DFT results

Within r2SCAN+rVV10, W2SeS3 (P3m1) is found to have a lattice thermal conductivity in its best direction at 300 K by the Boltzmann equation in r2SCAN of 130.09 W/(m K).

KBa2LaF8 (I4/mmm) was studied in DFT (r2SCAN), where its lattice thermal conductivity in its best direction at 300 K by the Boltzmann equation in r2SCAN equals 4.12 W/(m K).